DFT results

When triclinic iridium selenide IrSe2 [P-1] is calculated with r²SCAN+rVV10, the E_f is -0.3 eV/atom.

When triclinic K2Cd(SeO4)2·2H2O [P-1] is calculated with DFT (r2SCAN), the E_f is -1.2 eV/atom.

When monoclinic Ag4SbSe4 [C2/m] is calculated with r²SCAN+rVV10, the E_f is -0.1 eV/atom.

When monoclinic rubidium thallium tin bromide RbTlSn2Br6 [C2/c] is calculated with r²SCAN+rVV10, the E_f is -1.1 eV/atom.

When orthorhombic intermetallic Ag5Zn3 [Cmmm] is calculated with DFT (r2SCAN), the E_f is 0.0 eV/atom.

We ran DFT (r2SCAN) on Ce8C3O4N [R-3m] and found that its E_f is -1.9 eV/atom.

We ran DFT (r2SCAN) on YbRhAl [Pnma] and found that its E_f is -0.9 eV/atom.

We ran DFT (r2SCAN) on rhombohedral calcium scandium indium oxide CaScIn4O8 [R3m] and found that its E_f is -2.3 eV/atom.

We ran r²SCAN+rVV10 on monoclinic C17H14ClN3O4 [C2/c] and found that its E_f is 0.0 eV/atom.

When monoclinic rubidium magnesium mercury selenide Rb2MgHg2Se4 [C2/m] is calculated with r²SCAN+rVV10, the E_f is -0.9 eV/atom.

We ran DFT (r2SCAN) on cubic intermetallic NbCrMnAl [F-43m] and found that its E_f is -0.2 eV/atom.

We ran DFT (r2SCAN) on Fe2Rh4Pt3 [P-1] and found that its E_f is -0.1 eV/atom.

We ran DFT (r2SCAN) on triclinic K2ZnCr4O14·2H2O [P-1] and found that its E_f is -1.7 eV/atom.

When orthorhombic intermetallic LaRhIrAl5 [Imm2] is calculated with DFT (r2SCAN), the E_f is -0.8 eV/atom.

When rhombohedral palladium telluride Pd2Te3 [R-3c] is calculated with r²SCAN+rVV10, the E_f is -0.3 eV/atom.

We ran r²SCAN+rVV10 on tetragonal potassium thallium iodide K4TlI5 [I4/mmm] and found that its E_f is -1.5 eV/atom.